Computed values

Q: What does r2SCAN give for sodium molybdate (No. 227)?
A: The shear modulus is 33.4 GPa and the Young's modulus is 85 GPa.

Q: What does HSE06 give for ordered Rb₀.₂Li₀.₈F (No. 216)?
A: The net magnetic moment is 0.00 μB per atom.